DFT results

HISS gives a slab cut parallel to the (001) plane of potassium permanganate (KMnO4) (slab thickness of about 11 Å) an electron affinity of 5.59 eV. DFT-HSE06 predicts that the (001) surface of CoTeO3 (space group Pnma) (10.5 Å film) (remark: not the ground state) has an electron affinity of 2.57 eV. DFT-HSE06 gives the BaAg2SnS2Se2 (100) surface (space group C2, #5) (4.1 Å slab) an electron affinity of 3.40 eV. GAM predicts that the Pb2Cd2S3Te (010) surface (space group Cm, #8) (4.1 Å slab) has an electron affinity of 2.76 eV. rVV10 gives the MgSn5Te6 (010) surface (space group C2/m, #12) (13.2 Å slab) an electron affinity of 4.16 eV. DFT (LDA) predicts that the (100) surface of Ga3Al2P5 (space group C2) (8.6 Å film) has an electron affinity of 3.74 eV. mBEEF gives the Cd3SSeTe (10-10) surface (space group P63mc, #186) (3.8 Å slab) an electron affinity of 3.76 eV. DFT-PBEsol predicts that the NaMg2InSe4 (100) surface (space group I-42m, #121) (9.4 Å slab) has an electron affinity of 4.15 eV. r2SCAN+rVV10 gives a freestanding sheet of manganese disulfide (MnS2) (space group P-3m1, #164) (1 ML) an electron affinity of 5.44 eV. r2SCAN+rVV10 gives the ScCuOS (11-20) surface (space group R-3m, #166) (5.4 Å slab) an electron affinity of 3.34 eV. optB86b-vdW gives a freestanding sheet of SnPtO4 (space group C2/m, #12) (2-layer stack) an electron affinity of 5.31 eV. v2-sregTM gives the InBiO4 (010) surface (space group Cmmm, #65) (10.6 Å slab) an electron affinity of 7.12 eV. DFT-PBEsol predicts that the beta-strontium cyanamide (10-10) surface (6.8 Å slab) has an electron affinity of 3.09 eV. DFT-HSE06 gives the MgZn2P2 (11-20) surface (space group P-3m1, #164) (9.8 Å slab) an electron affinity of 3.67 eV. DFT-PBEsol predicts that a slab cut parallel to the (0001) plane of Li2NiO2 (slab thickness of about 10 Å) has an electron affinity of 1.21 eV. vdW-DF-cx gives a freestanding sheet of Ga4TeSeS2 (remark: doubtful) an electron affinity of 4.15 eV.